r²SCAN run on intermetallic Sc₄ZnIn₃ in #123 finished: free-carrier plasma energy without interband screening = 3.14 eV, lowest principal unscreened plasma frequency = 1.66 eV, position of the lowest plasmon resonance = 12.97 eV, localised surface plasmon Q factor (−ε_1/ε_2) for 633 nm light = 0.01, solar absorptance of an opaque sample = 45 %, visible transmittance T_vis at a film thickness of 10 nm = 25 %
r²SCAN run on zirconium ruthenium phosphide (ZrRu₆P₄) in #187 finished: free-carrier plasma energy without interband screening = 2.84 eV, lowest principal unscreened plasma frequency = 2.12 eV, position of the lowest plasmon resonance = 23.37 eV, solar absorptance of an opaque sample = 45 %, visible transmittance T_vis at a film thickness of 10 nm = 17 %, bandwidth of hyperbolic dispersion = 0.00 eV
r²SCAN run on Gd in R-3m finished: free-carrier plasma energy without interband screening = 2.43 eV, lowest principal unscreened plasma frequency = 1.48 eV, position of the lowest plasmon resonance = 11.75 eV, localised surface plasmon Q factor (−ε_1/ε_2) for 633 nm light = 0.00, solar absorptance of an opaque sample = 46 %, visible transmittance T_vis at a film thickness of 10 nm = 29 %
r²SCAN run on nickel iridium palladium silicide (Ni₂IrPdSi₂) in #99 finished: free-carrier plasma energy without interband screening = 3.67 eV, lowest principal unscreened plasma frequency = 3.30 eV, solar absorptance of an opaque sample = 49 %, visible transmittance T_vis at a film thickness of 10 nm = 25 %, mean imaginary part of the interband dielectric function from 800 to 2500 nm = 19